Computed values

With r2SCAN, we obtain for Sc2InAl2N5 (R3m) (remark: without LO-TO splitting) an ω_max(Γ) of 729 cm^-1.
Calculations on TiW2CN2 (P3m1) with PBEsol+DMFT yield a largest persistent d-electron local moment in the paramagnet of 0.159 Bohr magnetons, a largest instantaneous d-shell magnetic moment of 1.498 Bohr magnetons and an effective mass enhancement of 1.131.
Calculations on 2H-CuAlO2 with LDA yield a theoretical band-gap energy of 2.00 eV.
Calculations on GaAl2As2Sb (I-4m2) with PET-OMat-S (machine-learned potential) yield a volume per atom of 25.8 Å³ per atom.
Calculations on InGaY4N6 (Cm) with HSEsol+SOC yield a theoretical band-gap energy of 2.00 eV.
Calculations on ZrAu2Al (Fm-3m) with r²SCAN+rVV10 yield a near-Fermi-level density of states (DOS, window half-width ≈ 0.2 eV) of 0.313 states/eV per atom and an average Fermi velocity of 7.629 10⁵ m/s.
Calculations on Co2NiSi6 (P-3m1) with HSE06 yield a volume per atom of 12.5 Å³ per atom.
With HISS, we obtain for GaAl3N2P2 (P3m1) a volume per atom of 15.1 Å³ per atom.